We ran r²SCAN with spin–orbit coupling on Lu$_{2}$AlSi$_{2}$ (space group Immm, orthorhombic) (crystal structure from r²SCAN, cell edges a, b, c in order of increasing length) and found that its Sharvin conductance per unit area through the (001) plane is 0.332 ×10¹⁵ S/m², its Sharvin conductance per unit area through the (100) plane is 0.444 ×10¹⁵ S/m², its Sharvin conductance per unit area through the (010) plane is 0.649 ×10¹⁵ S/m², its Sharvin conductance per unit area through the (110) plane is 0.528 ×10¹⁵ S/m², its Sharvin conductance per unit area through the (101) plane is 0.433 ×10¹⁵ S/m² and its Sharvin conductance per unit area through the (011) plane is 0.583 ×10¹⁵ S/m².
We ran PBEsol on Li$_{2}$Rh$_{3}$B$_{2}$ (space group Pbam, orthorhombic) (relaxed using the r2SCAN functional, c the shortest axis and b the longest) and found that its Sharvin conductance per unit area through the (111) plane is 0.366 ×10¹⁵ S/m².
We ran LAK on SrNi$_{4}$Sn$_{2}$ (space group I4/mcm, tetragonal) (structure optimized with r2SCAN) and found that its Sharvin conductance per unit area through the (001) plane is 0.609 ×10¹⁵ S/m², its Sharvin conductance per unit area through the (100) plane is 0.403 ×10¹⁵ S/m², its Sharvin conductance per unit area through the (110) plane is 0.399 ×10¹⁵ S/m², its Sharvin conductance per unit area through the (101) plane is 0.563 ×10¹⁵ S/m² and its Sharvin conductance per unit area through the (111) plane is 0.516 ×10¹⁵ S/m².
We ran HSE06 on BaAg2Ge2 (space group I4/mmm) (r2SCAN structure) and found that its Sharvin conductance per unit area through the (001) plane is 0.573 ×10¹⁵ S/m², its Sharvin conductance per unit area through the (100) plane is 0.441 ×10¹⁵ S/m², its Sharvin conductance per unit area through the (110) plane is 0.432 ×10¹⁵ S/m², its Sharvin conductance per unit area through the (101) plane is 0.464 ×10¹⁵ S/m² and its Sharvin conductance per unit area through the (111) plane is 0.448 ×10¹⁵ S/m².
We ran HSE06 on TaIrTe$_{4}$ (tantalum iridium tetratelluride) (space group Pmn2$_{1}$, orthorhombic) (crystal structure from r²SCAN, cell edges a, b, c in order of increasing length) (remark: without dispersion, so weakly bound layers or chains may lie too far apart; its Fermi surface is small, so slight doping could change this greatly; this method found a gap on its coarse mesh, which may be false) and found that its Sharvin conductance per unit area through the (111) plane is 0.0577 ×10¹⁵ S/m².
When CaPdSn2 (space group Cmcm) (r2SCAN structure, axes a < c < b) is calculated with r²SCAN with spin–orbit coupling, the Sharvin conductance per unit area through the (111) plane is 0.408 ×10¹⁵ S/m².
We ran PBEsol on Rh$_{2}$Ge (space group Pnma, orthorhombic) (crystal structure from r2SCAN, cell edges b, a, c in order of increasing length) and found that its Sharvin conductance per unit area through the (111) plane is 0.515 ×10¹⁵ S/m².
When LiRh$_{2}$Si$_{2}$ (space group P4/mbm, tetragonal) (structure optimized with r2SCAN) is calculated with r²SCAN with spin–orbit coupling, the Sharvin conductance per unit area through the (001) plane is 0.433 ×10¹⁵ S/m², the Sharvin conductance per unit area through the (100) plane is 0.376 ×10¹⁵ S/m², the Sharvin conductance per unit area through the (110) plane is 0.375 ×10¹⁵ S/m², the Sharvin conductance per unit area through the (101) plane is 0.420 ×10¹⁵ S/m² and the Sharvin conductance per unit area through the (111) plane is 0.407 ×10¹⁵ S/m².
We ran PBEsol on 1H-CaAlSi (space group P$\bar{6}$m2, hexagonal) (structure optimized with r2SCAN) and found that its Sharvin conductance per unit area through the (0001) plane is 0.318 ×10¹⁵ S/m², its Sharvin conductance per unit area through the (10$\bar{1}$0) plane is 0.449 ×10¹⁵ S/m², its Sharvin conductance per unit area through the (11$\bar{2}$0) plane is 0.446 ×10¹⁵ S/m² and its Sharvin conductance per unit area through the (10$\bar{1}$1) plane is 0.423 ×10¹⁵ S/m².
We ran r2SCAN on TaRuB (space group Pmma, orthorhombic) (r2SCAN-relaxed structure, b < c < a) and found that its Sharvin conductance per unit area through the (001) plane is 0.211 ×10¹⁵ S/m², its Sharvin conductance per unit area through the (100) plane is 0.413 ×10¹⁵ S/m², its Sharvin conductance per unit area through the (010) plane is 0.887 ×10¹⁵ S/m², its Sharvin conductance per unit area through the (110) plane is 0.861 ×10¹⁵ S/m², its Sharvin conductance per unit area through the (101) plane is 0.286 ×10¹⁵ S/m² and its Sharvin conductance per unit area through the (011) plane is 0.797 ×10¹⁵ S/m².
When cubic nickel diarsenide (structure optimized with r2SCAN) is calculated with LAK, the Sharvin conductance per unit area through the (001) plane is 0.152 ×10¹⁵ S/m², the Sharvin conductance per unit area through the (110) plane is 0.149 ×10¹⁵ S/m² and the Sharvin conductance per unit area through the (111) plane is 0.148 ×10¹⁵ S/m².
We ran HSE06 on Lu3Ge4 (space group Cmcm) (r2SCAN structure, axes a < b < c) and found that its Sharvin conductance per unit area through the (001) plane is 0.291 ×10¹⁵ S/m², its Sharvin conductance per unit area through the (100) plane is 0.317 ×10¹⁵ S/m², its Sharvin conductance per unit area through the (010) plane is 0.246 ×10¹⁵ S/m², its Sharvin conductance per unit area through the (110) plane is 0.310 ×10¹⁵ S/m², its Sharvin conductance per unit area through the (101) plane is 0.315 ×10¹⁵ S/m² and its Sharvin conductance per unit area through the (011) plane is 0.249 ×10¹⁵ S/m².
When SrZn$_{5}$ (space group Pnma, orthorhombic) (r2SCAN-relaxed structure, b < c < a) is calculated with LAK, the Sharvin conductance per unit area through the (001) plane is 0.370 ×10¹⁵ S/m², the Sharvin conductance per unit area through the (100) plane is 0.348 ×10¹⁵ S/m², the Sharvin conductance per unit area through the (010) plane is 0.377 ×10¹⁵ S/m², the Sharvin conductance per unit area through the (110) plane is 0.369 ×10¹⁵ S/m², the Sharvin conductance per unit area through the (101) plane is 0.373 ×10¹⁵ S/m² and the Sharvin conductance per unit area through the (011) plane is 0.379 ×10¹⁵ S/m².
We ran r2SCAN on B2 YAu (space group Pm-3m) (r2SCAN structure) and found that its Sharvin conductance per unit area through the (001) plane is 0.564 ×10¹⁵ S/m², its Sharvin conductance per unit area through the (110) plane is 0.619 ×10¹⁵ S/m² and its Sharvin conductance per unit area through the (111) plane is 0.632 ×10¹⁵ S/m².
When NbPdSi (space group Pnma) (r2SCAN structure, axes b < a < c) is calculated with r2SCAN, the Sharvin conductance per unit area through the (001) plane is 0.415 ×10¹⁵ S/m², the Sharvin conductance per unit area through the (100) plane is 0.405 ×10¹⁵ S/m², the Sharvin conductance per unit area through the (010) plane is 0.390 ×10¹⁵ S/m², the Sharvin conductance per unit area through the (110) plane is 0.386 ×10¹⁵ S/m², the Sharvin conductance per unit area through the (101) plane is 0.417 ×10¹⁵ S/m² and the Sharvin conductance per unit area through the (011) plane is 0.385 ×10¹⁵ S/m².
We ran LAK on BaPtSi (space group P2$_{1}$3, cubic) (structure optimized with r2SCAN) and found that its Sharvin conductance per unit area through the (001) plane is 0.168 ×10¹⁵ S/m², its Sharvin conductance per unit area through the (110) plane is 0.177 ×10¹⁵ S/m² and its Sharvin conductance per unit area through the (111) plane is 0.180 ×10¹⁵ S/m².